Calculated properties

Within PBEsol+DMFT, In substituting for Nb in Sr2NbO4 [I4/mmm] (1 in 5) is found to have a max. long-lived d moment (PM state) of 0.291 μ_B and a largest instantaneous d-shell magnetic moment of 1.449 μ_B.

tetragonal Cr1 O8 Rb3 [I-42m, no. 121] was studied in PBEsol+DMFT, where its max. long-lived d moment (PM state) equals 1.111 μ_B and its largest instantaneous d-shell magnetic moment equals 1.836 μ_B.